First-principles data

formula	case	method	principal ¹³C hyperfine value (smallest in size) [MHz]	principal ¹³C hyperfine value (middle in size) [MHz]	principal ¹³C hyperfine value (largest in size) [MHz]	core-polarization part of the isotropic ¹³C hyperfine coupling [MHz]
diamond (C)	Na_C, charge -1, spin 1, about C2v symmetry, nucleus: C with 3 C at 1.47 to 1.48 Å and 1 Na at 1.87 Å, with the most spin, mean of 2 alike	HSE06 hybrid DFT	8.55	8.77	119	-44.1